GGA-PBEsol gives Mg2Cd2S3Te (R3m) a lowest zone-center optical phonon frequency (negative if imaginary) of 30.55 cm⁻¹.
rVV10 predicts that neutral V_{Al} (12-fold site) in NbCoAl5 (P4/mmm, no. 123) (28-atom cell, chemical potentials of the pure elements) has a formation enthalpy of 0.88 eV.
r²SCAN predicts that the (100) facet of Sc3Rh (Pnma, no. 62) (9.8 Å thin film) has a mean NN distance of 2.601 angstrom, a film thickness measured between the outermost atomic centers of 9.131 angstrom and a shortest interatomic contact of 2.476 angstrom.
HISS+SOC gives the (010) facet of KCaBrI2 (P21/m, no. 11) (9.2 Å thin film) an electron affinity χ of 1.97 eV.
LDA+U predicts that vanadium replacing magnesium in calcium titanate-type magnesium aluminate (1 out of 10) has a M_tot per cell of 3.001 μB and a largest on-site spin moment of 2.675 μB.
GGA-PBEsol gives the (100) facet of RaMnSbF (P4/nmm, no. 129) (4.5 Å thin film) (remark: not the ground state) a density of states within about 0.2 eV of the Fermi energy of 0.577 states/eV per atom, a spin polarization around the Fermi energy of -45.80 % and a largest on-site spin moment of 3.329 μB.
PBEsol+DMFT gives strontium copper oxychloride (I4/mmm, no. 139) a maximum long-time d-shell magnetic moment in the paramagnetic phase of 0.811 μB and a largest instantaneous d-electron local moment of 0.922 μB.
r²SCAN predicts that neutral Nb_{Y} in Y2TiNbGe2 (P-4m2, no. 115) (simulation box of 24 atoms) has a density of states within about 0.4 eV of the Fermi energy of 0.714 states/eV per atom.
HSE predicts that the (100) surface of HfMn4As2 (P42/mnm) (3.5 Å film) has a theoretical Eg of 0.00 eV.
HSE gives neutral V_{Sn} (next to 3 Au and 3 Cu) in CoAu2CuSn4 (P3m1, no. 156) (32-atom cell, chemical potentials of the pure elements) (remark: doubtful: it includes the strain energy of another functional's geometry) a formation enthalpy of 1.37 eV.
HSE12 gives the (11-20) surface of Fe3Ga2 (R-3m) (4.0 Å film) (remark: doubtful: it includes the strain energy of another functional's geometry) a surface energy σ of 1.16 J/m^2.
GGA-PBEsol predicts that the (11-20) facet of CsPbTlCl6 (P312, no. 149) (10.8 Å thin film) has a valence band maximum below the vacuum level of 7.02 eV.
r²SCAN gives Zr4TiAl3 (Fmmm, no. 69) a mass density of 5.215 g/cm³, a mean NN distance of 2.943 angstrom, an a-axis lattice constant of 6.299 angstrom, a b lattice parameter of 7.848 angstrom, a c lattice constant of 12.72 angstrom and a mean interatomic distance between titanium and its 12 nearest neighbouring atoms of 3.036 angstrom.
HISS gives Ti6Sn2Pt (P-62m, no. 189) a density of states within about 0.4 eV of the Fermi energy of 0.633 states/eV per atom.
r²SCAN predicts that the (001) surface of Ti6C2N (P42/mnm) (9.2 Å film) has a density of states within about 0.2 eV of the Fermi energy of 0.806 states/eV per atom.
TM predicts that a (001) film of Ni4Au2Si7 (approximately 8 Å thick, with Co on the outermost Ni sites) has a work function of 4.84 eV.
r²SCAN predicts that PdNi5 (P-62m, no. 189) has a net spin moment of 0.66 μB per atom.
MVS predicts that N substituting for B in LaMn2BSi2 (P4/mmm) (1 in 4) (remark: doubtful: the result may owe much to the strain of another method's geometry) has a density of states within about 0.4 eV of the Fermi energy of 0.355 states/eV per atom, a spin polarization around the Fermi energy of -15.96 %, a M_tot per cell of 23.19 μB and a largest on-site spin moment of 3.296 μB.
GGA-PBEsol gives neutral O_{i} in SrRu2GeP (I4mm, no. 107) (25-atom cell, chemical potentials of the pure elements) a formation enthalpy of -2.62 eV.
r²SCAN+rVV10 gives Pd4Zn2GaSn (P4/mmm, no. 123) a density of states within about 0.4 eV of the Fermi energy of 0.362 states/eV per atom.
rMS-RPBEl predicts that a neutral Al vacancy (11-fold site) in Ag2Cu3Al8 (Cmmm) (26-atom cell, from the pure elements) (remark: doubtful: it includes the strain energy of another functional's geometry) has a formation enthalpy of 0.51 eV.
Stillinger-Weber (force field) predicts that Cd3Zn2Te5 (Cm, no. 8) has a compression modulus of 47 GPa.
GGA-PBEsol gives Au substituting for Cu in NbCo2Cu (Fm-3m) (1 in 8) a density of states within about 0.4 eV of the Fermi energy of 0.628 states/eV per atom.
SevenNet-0 (machine-learned potential) predicts that Bi4AlGa3O12 (P2, no. 3) has an isotropic aggregate VS of 2.261 km s⁻¹ and a θD^el of 309.3 K.